Computed values

## the reaction Mo(CH2CHCH2)Cp(CO)2(g) + 18 N2O(g) → Mo(s) + 10 CO2(g) + 5 H2(g) + 18 N2(g)
CCSD(T) with measured sublimation enthalpies results
ΔrH(298 K): -55.22 eV

## gaseous PdI, name: palladium monoiodide
ωB97M-V//ωB97X-D3(BJ) results
anion relaxation energy (E_relaxed − E_neutral geometry): -0.01 eV

## O on N's site in a stack of orthorhombic Hf0.5Zr0.5O2 between TiN(111) electrodes, 1.2 Å inside the electrode from interface 1, at a site bonded to 6 Ti, 6.3×10¹³ per cm²
hybrid DFT (HSE06) results
remark: one site in one model; run without spin
Bader charge of the O atom: -1.51 e

## the gas-phase dissociative ionization e⁻ + Mo(C2H4)(CO) → Mo(CO)⁺ + C2H4 + 2 e⁻
ωB97M-V//ωB97X-D3(BJ) results
remark: not checked against measurements; a ground state's spin is unsure
thermochemical threshold at 0 K: 7.64 eV

## bare WC(0001), ending in W, etch step Cl2(g) → 2 Cl (each on 3 W) (Cl2 breaking its Cl-Cl bond), 0.88 nm² cell
r2SCAN+rVV10 results
zero-point energy correction to the reaction energy, from separated reactants to product: 0.04 eV

## the reaction MoO2(NH2)* → MoO2* + NH2* on Mo/N-terminated β-Mo2N(001)
rev-vdW-DF2 results
remark: this method missed its lab check
intrinsic activation energy of the surface step, from the adsorbed reactant: 0.66 eV

## Ru(Me-amd)(CO) adsorbed on Ru(0001), Me-amd: N,N'-dimethylacetamidinate
rev-vdW-DF2 results
shortest adsorbate-surface Ru-Ru bond length: 2.35 Å
shortest adsorbate-to-substrate N–Ru bond distance: 2.12 Å
shortest adsorbate-to-substrate C–Ru bond distance: 2.04 Å
largest C-N bond length inside the adsorbate: 1.49 Å
r(C–C) within the adsorbate: 1.51 Å
d_Ru–N of the adsorbed species: 2.23 Å

## reaction COOH* → CO* + OH* on Mo/Si-terminated tetragonal MoSi2(110)
harmonic transition-state theory on rev-vdW-DF2 results
remark: this method missed its lab check on barriers
log10 of the forward rate constant in s⁻¹ at 200 °C: 7.8
log10 of the forward rate constant in s⁻¹ at 300 °C: 8.9
log10 of the forward rate constant in s⁻¹ at 400 °C: 9.6
log10 of the reverse rate constant in s⁻¹ at 300 °C, per site at unit coverages: -3.5

## amorphous multicomponent oxide with In, Ga and Zn cations in a mole ratio of 1:2:1, O atom (neighbours Ga at 1.86 Å (which has 5 O), Zn at 1.91 Å (4 O), In at 2.06 Å (5 O); 2.53 Å from the defect) at an O vacancy (charge +2; the missing O was bonded to 1 In and 2 Ga; nearest metals In at 1.8 Å, Ga at 1.9 Å, Ga at 2.2 Å, Ga at 3.5 Å and Zn at 3.7 Å), convolved with a 1 eV broadening function, energies calibrated on the observed peak of ZnO
LAK with a full core hole on r2SCAN geometries results
remark: such values missed their lab check; a learned potential made the glass; includes a lasting rearrangement of the glass
O K-edge onset energy (σ = 0.25 Mb): 531.44 eV
centre of gravity of the oxygen K-edge X-ray absorption spectrum over 528–548 eV: 538.90 eV
1st peak energy in O K-XANES (of 4 peaks): 534.9 eV
O K-edge NEXAFS peak energy (2nd peak out of 4): 538.5 eV
O K-edge XANES peak position (peak 3 of 4): 541.2 eV
E_peak (O K-edge XAS, peak 4 of 4): 543.8 eV

## hexagonal AlN in P6₃mc, I2 stacking fault on (0001)
HSE06 on r2SCAN geometries results
planar fault energy: 233 mJ/m²

## reaction SiBr₂I₂(g) + e⁻ → SiBrI₂⁺(g) + Br⁻(g) + e⁻
B2GP-PLYP-D3(BJ)//ωB97X-D3(BJ) results
remark: not checked against measurements
thermochemical threshold at 0 K: 7.64 eV

## solid Ga(CH2tBu)(acac)(Me) (CH2tBu has SMILES CC(C)(C)[CH2-]), hypothetical molecular crystal built by substitution into the In analogue's structure, P21/c, 4 f.u. per primitive cell
rev-vdW-DF2 results
remark: this method missed its lab check on differences between like compounds; this functional's sublimation energies depend on the pseudopotentials
electronic energy change on sublimation (no vibrational terms): 89.6 kJ mol⁻¹
ΔH_subl at 298 K (est., static energy less 2RT): 84.7 kJ mol⁻¹
energy required to separate the crystal into isolated molecules frozen at their crystal geometry: 97.6 kJ mol⁻¹
energy of the gas-phase optimised molecule relative to the isolated molecule in its crystal conformation: -8.0 kJ mol⁻¹

## the gas-phase dissociation Mo(O2CH)2 → Mo(O2CH) + O2CH
B2GP-PLYP-D3(BJ)//ωB97X-D3(BJ) results
remark: not checked against measurements
dissociation energy at 0 K: 5.67 eV

## reaction CH3CHC* → CH2CHC* + H* on Si-terminated ZrSi2(021) (axes c < a < b)
r2SCAN+rVV10//rev-vdW-DF2 results
remark: not checked against measurements
surface reaction energy ΔE, each adsorbate in its own cell: -0.44 eV

## orthorhombic NbIr in Pmma, structure optimized with r2SCAN, axes chosen so that a > c > b
LAK + Boltzmann transport with a constant mean free path results
remark: the same calculation in r2SCAN missed its lab check
ordinary Hall coefficient R0 at 295 K in a weak field parallel to a (negative for electron-like carriers): 0.033 ×10⁻¹⁰ m³/C
low-field ordinary Hall constant at 295 K for a field applied along the b direction (positive if hole-like): 1.18 ×10⁻¹⁰ m³/C
ordinary Hall resistivity per unit field ρH/B at 295 K for weak B along c (negative for electron-like conduction): 0.841 ×10⁻¹⁰ m³/C
ordinary Hall coefficient R0 in the weak-field limit at 295 K, averaged over directions (negative for electron-like carriers): 0.685 ×10⁻¹⁰ m³/C

## gaseous methylgallium (GaMe), Ga atom (bonded to C), one molecule in free space
PBEsol ΔSCF on r2SCAN+rVV10 geometries results
remark: its lab check passed, but lacked some of these elements
ΔEB(Ga 2p3/2) with Ga bonded to 3 C in gas-phase GaMe3 as zero: 1.22 eV